Calculated properties

Formula  Symmetry  System  Functional  VBM depth below vacuum [eV]
K2Na2HgAs2  R-3m, no. 166  (11-20) facet, 5.3 Å film  MS0  3.03
NaSO2Br  P21/m, no. 11  (010) facet, 5.5 Å film  HSE06 hybrid DFT  7.08
LaNiO6I  P312  (11-20) surface, 10.4 Å film  HSE06 hybrid DFT  6.95
BaSrSi  F-43m, no. 216  (110) facet, 5.5 Å film  r²SCAN+SOC  2.48
Pb2CdTe3  P-3m1  (11-20) surface, 11.1 Å film  TASK  4.86
RhSbS  P213  (001) surface, 6.0 Å film  DFT-LDA  5.08
KFeCl4  P21/c  (001) surface, 14.6 Å film  r²SCAN+rVV10  7.68
Al5P3As2  Cm, no. 8  (010) facet, 7.8 Å film  WC  5.50
Si  P21/m  (010) surface, 7.7 Å film, hydrogen-capped  HLE16  6.43
Pb2SnS2Te  P-3m1, no. 164  (10-10) facet, 14.8 Å film  DFT (PBEsol)  4.80
Cd2HgS3  Cmc21, no. 36  (100) facet, 6.2 Å film  DFT (PBEsol)  5.89
Hf2NiSi2  P4/mbm, no. 127  (100) facet, 6.1 Å film  r2SCAN meta-GGA  3.95